DFT results

## Hf2ON2 (No. 1), Si_N center, Wyckoff site 1a, x = 0.74, y = 0.49, z = 0.95
r2SCAN with HSE06 band edges results
remark: further charges may be stable
emission width at 300 K (hole capture at charge -1): 0.44 eV

## TiSnO3(100) (No. 11), top layer Sn, then O, from the bulk band edges
HSE06 results
ionization potential: 5.6 eV

## K3Ge(OH)S3·H2O (No. 2), V_S center, lattice site 2i, frac. coords [0.23, 0.27, 0.91]
DD-RSH-CAM results
remark: further charges may be stable
transition level above valence band (+2/0): 2.88 eV
transition level below conduction band (+2/0): 2.97 eV

## black dioptase (CuSiO3) (No. 148), migration of the Cu vacancy, ion charge: 2, path: the easiest that leads in all three directions
r2SCAN on a learned potential's paths results
migration barrier in all three directions: 1.70 eV

## NiCu3 (Pm-3m), dilute Al solute
r²SCAN results
remark: it replaces Cu; with a chemical potential of 0.0 eV for the replaced atom
heat of solution from its element: -1.59 eV

## LaMnIrSi2(001) (No. 119), top layer Si, then MnIr
r²SCAN results
work function: 4.7 eV

## Ag2InAlTe4 (I-4), (101) surface, ending in Te over Al, Te and In, from the bulk band edges
HSE06 results
ionization potential: 5.7 eV

## BaY4Si5O17 (P21/m), Zr on Y's site, site 4f at 0.35 0.66 0.02
HSE06 results
transition level above valence band (+1/0): 5.27 eV
transition level below conduction band (+1/0): 1.37 eV
transition level above valence band (0/-1): 6.47 eV
transition level below conduction band (0/-1): 0.17 eV

## Pd3B (No. 62), neutral V_Pd center, Wyckoff 8d, x = 0.18, y = 0.07, z = 0.68, palladium-rich growth
r²SCAN results
unrelaxed formation energy: 1.78 eV
change of net moment: 0.0 μB

## K2HfH6 (P-62m), Hf on K's site
r2SCAN with HSE06 band edges results
transition level above valence band (+3/+2): 2.61 eV
transition level below conduction band (+3/+2): 2.27 eV
transition level above valence band (+2/+1): 3.36 eV
transition level below conduction band (+2/+1): 1.53 eV
transition level above valence band (+1/0): 3.51 eV
transition level below conduction band (+1/0): 1.38 eV

## BaCaAu2In2 (P-3m1), (10-10) surface, ending in BaCa over AuIn
r²SCAN results
work function: 2.4 eV

## BaSr2AlO4F (No. 140), V_Sr center, in the growth regime where the defect forms most readily
r2SCAN with HSE06 band edges results
remark: further charges may be stable
formation energy with Fermi level in mid gap: -0.82 eV